Calculated properties

crystal & case & functional & remark & result \\
\hline
hydroxylated monoclinic HfO2(-111), with 2.3 terminal OH and 2.3 bridging OH per nm² & surface O atom (bonded to Hf, and to Sn of the adsorbate; accepting an H bond from O; level with the adsorbate-free surface's top heavy atom) beside the adsorbed product of the step O-Sn(NMe2)3* + H2O → O-Sn(NMe2)2(OH)* + HNMe2 (earlier: Sn(NMe2)4 binds at O-H and loses NMe2 as HNMe2), coverage 0.76 per nm² & r²SCAN on r²SCAN+rVV10 geometries & the product may have lower forms & Bader charge of O (ground state) -1.27 e; Bader charge of O (with the core hole, counting its charge) -0.77 e \\
baddeleyite (zirconium dioxide) & Nb on the Zr site adjacent to La on the Zr site, charge 0 & r²SCAN & - & Bader charge of O (one atom 4.0 Å from the defect's centre) -1.31 e; Bader charge of O (one atom 4.2 Å from the defect's centre) -1.35 e; Bader charge of O (one atom 4.3 Å from the defect's centre) -1.34 e \\